Mg3MoO6 [R-3] by r²SCAN+rVV10 => enthalpy of formation -2.67 eV atom⁻¹
Mg4Al3Cr4SbS16 [P2/m] by HSE06 => enthalpy of formation -1.17 eV atom⁻¹
CdIn2GeN4 [I-42m] by r²SCANh => enthalpy of formation -0.09 eV atom⁻¹
Fe5Co2 [R-3m] by r²SCAN => enthalpy of formation -0.15 eV atom⁻¹